Calculated properties

formula  symmetry  system  functional  a-axis length [Å]  cell length b [Å]  unit-cell parameter c [Å]  density ρ [g/cc]  average nearest-neighbor distance [Å]  minimum first-shell coordination distance d_min of Ta [Å]  measured
Ta2O5  C2/m  -2.25% biaxial strain in the (010) plane  HSE06  8.415  6.810  5.751  5.964  1.870  1.850  unstrained Ta2O5 (phase not stated): density = 8.2 g/cm³ (printed as specific gravity)